Simulation summary

Q: What does r2SCAN give for orthorhombic Ca₂CuAl₂ (space group Immm)?
A: The permittivity at 633 nm (ε1) is -7.0 and the permittivity at 633 nm (ε2) is 11.

Task: estimate the r2SCAN+rVV10 result for monoclinic AuAsSe (space group Cm).
Answer: permittivity at 633 nm (ε1) 4.6 and permittivity at 633 nm (ε2) 17